{"formula": "monoclinic Y2Cu2O5(010) slab", "sg": "C2/m, No. 12", "case": "3.9-Å-thick slab", "xc": "HISS", "remark": "doubtful: this k-mesh is coarse for a metal", "EA [eV]": 4.6}
{"formula": "trigonal ScAg2InO4(10-10) slab", "sg": "P-3m1, No. 164", "case": "8.4-Å-thick slab", "xc": "HSE12s", "EA [eV]": 4.0}
{"formula": "orthorhombic calcium peroxide(100) slab", "sg": "Pna2_1, No. 33", "case": "3.5-Å-thick slab", "xc": "GGA-PBEsol", "EA [eV]": 2.4}
{"formula": "rhombohedral ordered Ba0.5Sr0.5Te(11-20) slab", "sg": "R3m, No. 160", "case": "7.0-Å-thick slab", "xc": "r²SCAN+D4", "EA [eV]": 2.0}
{"formula": "monoclinic ordered SnS1.5Te0.5", "sg": "C2/m, No. 12", "case": "ultrathin sheet, 1 monolayer", "xc": "HSE06+D3", "EA [eV]": 5.1}
{"formula": "PbSnO3", "sg": "R-3", "case": "(11-20) surface, 8.2 Å film", "xc": "HSE12s+SOC", "EA [eV]": 3.2}
{"formula": "tetragonal Al3AsSb2(100) slab", "sg": "I-4m2, No. 119", "case": "8.5-Å-thick slab", "xc": "r²SCAN", "EA [eV]": 4.1}
{"formula": "rhombohedral KAgF6(11-20) slab", "sg": "R-3m, No. 166", "case": "3.8-Å-thick slab", "xc": "HSE", "EA [eV]": 7.4}
{"formula": "ordered Mg2Si0.25Sn0.75", "case": "(111) surface slab, ~12 Å thick, outermost Mg replaced by Cd", "xc": "r²SCAN", "EA [eV]": 3.7}
{"formula": "orthorhombic Ag2GeSSe2(100) slab", "sg": "Cmc2_1, No. 36", "case": "12.1-Å-thick slab", "xc": "r²SCAN+D3(BJ)-ATM", "EA [eV]": 4.5}
{"formula": "monoclinic ordered In0.6Al0.4P(100) slab", "sg": "C2, No. 5", "case": "18.1-Å-thick slab", "xc": "MS0", "EA [eV]": 4.0}
{"formula": "Te2As2S", "case": "sheet", "xc": "HSE", "EA [eV]": 5.1}
{"formula": "Ga4N3P", "case": "(11-20) film, about 8 Å thick (on the ordered crystal's own axes), with Sb for the outermost P", "xc": "GGA-PBEsol", "EA [eV]": 4.3}
{"formula": "orthorhombic silver thioarsenate(100) slab", "sg": "Pmn2_1, No. 31", "case": "11.6-Å-thick slab", "xc": "DFT-LDA", "EA [eV]": 4.9}
{"formula": "tetragonal uranium diarsenide(100) slab", "sg": "P4/nmm, No. 129", "case": "3.9-Å-thick slab", "xc": "DFT-LDA", "EA [eV]": 5.1}
{"formula": "rhombohedral BaReF6(11-20) slab", "sg": "R-3m, No. 166", "case": "3.7-Å-thick slab", "xc": "GGA-PBEsol", "EA [eV]": 3.6}
{"formula": "orthorhombic ordered Mg0.5Hg0.5S(100) slab", "sg": "Pna2_1, No. 33", "case": "14.2-Å-thick slab", "xc": "rSCAN", "EA [eV]": 4.3}
{"formula": "orthorhombic CoVO4(100) slab", "sg": "Cmcm, No. 63", "case": "8.1-Å-thick slab", "xc": "HSE", "EA [eV]": 5.3}
{"formula": "rhombohedral bismuth selenide(0001) slab", "sg": "R-3c, No. 167", "case": "9.7-Å-thick slab", "xc": "r²SCAN", "EA [eV]": 3.8}
{"formula": "tetragonal Na3BrI2(110) slab", "sg": "I4/mmm, No. 139", "case": "12.6-Å-thick slab", "xc": "BLYP", "EA [eV]": 2.0}
{"formula": "monoclinic Cu2HgSiSeTe3(010) slab", "sg": "Cm, No. 8", "case": "8.5-Å-thick slab", "xc": "DFT-LDA", "remark": "doubtful: the cells may differ in a second way, such as a distortion that only some of them made, so their differences needn't come from the stated change", "EA [eV]": 4.4}
{"formula": "monoclinic zinc tungstate(010) slab", "sg": "P2_1/c, No. 14", "case": "11.7-Å-thick slab", "xc": "r²SCAN", "EA [eV]": 4.9}
{"formula": "trigonal CdZn3S2Te2(11-20) slab", "sg": "P3m1, No. 156", "case": "6.2-Å-thick slab", "xc": "MGGAC", "EA [eV]": 3.3}
{"formula": "monoclinic IrSb2(010) slab", "sg": "P2_1/c, No. 14", "case": "6.6-Å-thick slab", "xc": "HSE12", "EA [eV]": 4.3}